1. a Si dangling bond (backed by three N) near the interface of Si3N4 on the polar faces of Al0.25Ga0.75N, 5.1 Å into the amorphous Si3N4 from interface 2, the N face, (000-1), of Al0.25Ga0.75N against Si3N4, total charge 0, reaction: Si• + NH3 → Si-NH2 + H: r²SCAN+rVV10 (remark: one path at one site in one model; the bonds that change differ from those named; not checked against measurements) transition-state energy relative to the isolated neutral dangling bond and gas-phase NH3 0.49 eV, final-state energy, EFS, with the bare neutral dangling bond and NH3 in the gas phase as the energy zero 0.26 eV